1. gas-phase metathesis reaction V(N(CH3)2)4 + Si2H6 ⟶ VH(N(CH3)2)3 + CH3N(CH3)SiH2SiH3: PW6B95-D3(BJ)//ωB97X-D3(BJ) (remark: not checked against measurements) reaction enthalpy at 298 K 59.3 kJ/mol
2. cobalt metal (Co) [P63/mmc, No. 194], unsupported 1.19-nm-thick nanosheet with (0001) faces, made, 6 atomic layers, with 9.6 Cl atoms/nm² adsorbed in an ordered layer on the top face: PBEsol height of Cl above the film's highest atom 1.85 Å, shortest distance from adsorbed Cl to Co 2.28 Å
3. regular Ga-O bond in the near-interface region of Al2O3 on the (0001) surface of Al0.25Ga0.75N, 0.1 Å into the amorphous Al2O3 from interface 1, the Ga face, (0001), of Al0.25Ga0.75N against Al2O3, total charge 0, reaction: Ga-O + H2 → Ga-H + H-O: HSE06 + transition-state theory with a kT/h prefactor (remark: one path at one site in one model; not checked against measurements) log10 of the zero-point-corrected forward rate per second (at 125 °C) 1.8, log10 of the zero-point-corrected forward rate per second (at 400 °C) 6.6, log10 of the zero-point-corrected reverse rate per second (at 125 °C) 7.1, log10 of the zero-point-corrected reverse rate per second (at 400 °C) 9.7
4. amorphous In-Ga oxide (In:Ga = 2:1), hydroxyl's H at interstitial H (charge +1): LAK on r²SCAN geometries (remark: such values missed their lab check, which had only other elements; a learned potential made the glass; some sites include a lasting rearrangement of the glass) size of the quadrupole coupling C_Q of ²H (mean over the 11 sites where its O is bonded to 3 In) 0.208 MHz, size of the quadrupole coupling C_Q of ²H (mean over the 3 sites where its O is bonded to 1 In and 1 Ga) 0.213 MHz, size of the quadrupole coupling C_Q of ²H (mean over the 7 sites where its O is bonded to 1 In and 2 Ga) 0.204 MHz
5. hafnium zirconate (HfZrO4) [Pc, No. 7], platinum incorporated on the hafnium sublattice, polar orthorhombic phase, Hf and Zr in alternate (001) planes, charge -1, spin 1/2, about C1 symmetry, nucleus: Zr with 7 O at 2.03 to 2.28 Å, 3.22 Å from the atom with the most spin: HSE06 (remark: hardly checked against measurements for such a metal; the isotropic part lacks core polarization) axial ⁹¹Zr hyperfine coupling b (A∥ = a + 2b) 0.18 MHz
6. bare Cu(111), band of the antisymmetric deformation of CH3 bonded to N (the lower in wavenumber of 2 such; one mode per cell) at the reacting site after the step SiMe3(NMe2) → SiMe3* + NMe2*, 0.9 nm² cell: rev-vdW-DF2 (remark: not checked against measurements; the product may have lower forms) infrared intensity (per cell, field normal to the surface) 0.0 km/mol
7. trinickel silicide (Ni3Si) [Pm-3m, No. 221], vacancy-mediated migration of iridium, on Ni's site, paired with a vacancy of Ni: PBEsol on r²SCAN geometries (remark: not checked against measurements; activation energies built on it missed their lab check) migration barrier (in all three dimensions) 1.37 eV, top of the highest hop in which the guest moves (above the lowest guest-vacancy pair) 1.37 eV
8. amorphous In-Ga-Zn oxide (In:Ga:Zn = 2:3:1), O atom (bonded to 2 In, 1 Ga and 1 Zn at 1.89 to 2.27 Å), defect-free, quenched sample 6: LAK on r²SCAN geometries (remark: such values missed their lab check; a learned potential made the glass) quadrupole coupling C_Q of ¹⁷O -3.00 MHz
9. wurtzite GaN [P63mc], Be on Ga's site next to a vacancy of Ga, in its lowest form at each charge: DD-r²SCAN (remark: the pair may not be bound; not checked against measurements) relaxation volume (charge -3, Fermi level at the valence band top) -2.0 Å³, relaxation volume (charge -3, Fermi level at the conduction band bottom) -20.1 Å³, slope of the formation energy with tensile biaxial strain in the (001) plane (charge -3, Fermi level at the valence band top) 107 meV/%, slope of the formation energy with tensile strain under uniaxial stress along [100] (charge -3, Fermi level at the valence band top, minimum over orientations) 24 meV/%, slope of the formation energy with tensile strain under uniaxial stress along [100] (charge -3, Fermi level at the valence band top, maximum over orientations) 50 meV/%
10. N2H4 adsorbed on Ir(111) precovered with 1.9 acac per nm², 1.61 nm² cell, acac: acetylacetonate: RPBE//rev-vdW-DF2 (remark: the same calculation in rev-vdW-DF2 missed its lab check on clean surfaces; the clean surface's cell may differ in width) change in adsorption energy from the clean surface (positive if weaker) -0.02 eV
11. Ga at the (11-21)[1-100] symmetric tilt grain boundary in hcp Ru, substituting for Ru 3.2 Å from the boundary plane, one solute atom per 0.84 nm²: r2SCAN (remark: this method missed its lab check) segregation energy from a substitutional site in bulk Ru (negative if bound) -0.11 eV
12. C2/m β-Ga2O3 with 4.17% As-for-Ga substitution (1.6×10²¹ dopants per cm³), periodic array of neutral dopants, site beside 6 O, at the undoped r2SCAN lattice, site symmetry m, no spin-orbit coupling: TASK on r²SCAN geometries (remark: not checked against measurements; another form is close in energy, and other methods may prefer it) calculated mean energy of the impurity band in the gap (above the valence band edge) 1.95 eV, calculated bottom of the impurity band in the gap (above the valence band edge) 1.72 eV, calculated top of the impurity band in the gap (above the valence band edge) 2.04 eV, filling of the impurity band in the gap 100 %, share on As of the impurity band in the gap 29 %, share on As's neighbors of the impurity band in the gap 59 %